First-principles data

rutile TiO2 (P42/mnm), Pd on Ti's site, charge +2, spin 1, about Cs symmetry, nucleus: Ti with 6 O at 1.82 to 2.18 Å, 2.18 Å from the atom with the most spin, mean of 2 alike; DD-PBE0 on HSE06 geometries (remark: hardly checked against measurements for such a metal; a lower, rearranged state exists); isotropic hyperfine parameter a for ⁴⁷Ti: 0.96 MHz; ⁴⁷Ti anisotropic hyperfine coupling b (A∥ = a + 2b): -0.04 MHz